Calculated properties

monoclinic Li2Ba2ZrSe3S2 [C2/m]; HSE06 hybrid DFT; calculated bandgap energy 1.47 eV
WNi3 [Pm-3n]; r2SCAN+rVV10; calculated bandgap energy 0.00 eV
ZrWS3Te [P3m1]; DFT-LDA; electronic density of states near the Fermi level (within about 0.2 eV) 0.506 states/eV per atom
trigonal ordered Ba0.5Ca0.5CuZn [P-3m1]; HSE06 hybrid DFT; enthalpy of formation -0.13 eV atom⁻¹
KCuSe [P-6m2]; r2SCANh; calculated E_g^dir 1.216 eV
monoclinic Li2HgSnSeTe3 [Cm], uniaxially strained by +1.6% along [010]; PET-OMat-S (machine-learned potential) (remark: without LO-TO splitting); highest optical phonon frequency at Γ 338 1/cm
Ti2WRu [Fm-3m]; DFT (PBEsol); bulk modulus B_0 217 GPa
rhombohedral MgAl2SnO6 [R3], ε_biax = +1.5% in the (0001) plane; DFT (PBEsol) (remark: without LO-TO splitting); highest optical phonon frequency at Γ 667 1/cm
tetragonal SrAuGa3 [I4mm], cell parameters taken from SrNiGa3; r2SCAN meta-GGA; bulk resistivity at room temperature 14.2 μΩ·cm
La3YS8 [P1]; DFT (PBEsol); low-frequency dielectric constant 15.0
orthorhombic W3VC4 [Cmm2]; r2SCAN meta-GGA; λ_ep 0.425; electron mean free path (EMFP) at room temperature 6.856 nm
tetragonal Ti2FeIr2NiAl2 [P-4m2]; MACE-MPA-0 (machine-learned potential); bulk modulus B_0 201 GPa
trigonal In2GaTe2Se [P-3m1], ε_biax = -1.5% in the (11-20) plane; DFT (PBEsol); calculated bandgap energy 0.00 eV
tetragonal IrPtRu2Ni4Si4 [I4mm]; r2SCAN meta-GGA (remark: doubtful: the cells may be in different spin or electronic states, so their differences needn't come from the stated change); cell volume per atom 12.3 Å^3/atom
rhombohedral KInCl3 [R3], ε_biax = +1% in the (0001) plane; DFT (PBEsol); low-frequency dielectric constant 10.3
monoclinic MoAl2 [P2/m], cell parameters taken from TiAl2; WC; calculated bandgap energy 0.00 eV; vs measured: unstrained MoAl2 (phase not stated): band gap = 0 eV (metallic, no gap)